GGA-PBEsol gives hexagonal As2 Au1 Ba2 Pt1 [P-6m2, #187] (under biaxial strain of +0.75% in the (11-20) plane) a density of states within about 0.2 eV of the Fermi energy of 0.355 states/eV per atom.